## BaSrLaCa3 [I4/mmm]
r2SCAN results
atomic volume: 47 Å^3/atom

## Bi₄Se₄ICl₃ [Cm]
PET-MAD-S 1.6+D3(BJ) (machine-learned potential) results
atomic volume: 31 Å^3/atom